{"compound": "orthorhombic AlO3Y", "system": "element: O, hole: whole", "method": "r2SCAN, with a whole hole", "first inflection point of the O K-edge with a full core hole [eV]": 533.9, "full-core-hole first-peak position in O 1s XAS [eV]": 536.01, "full-core-hole (FCH) O 1s photoabsorption cross section at the lowest-energy peak [Mb]": 1.027, "energy of the strongest O K-edge peak (full core hole) [eV]": 542.1}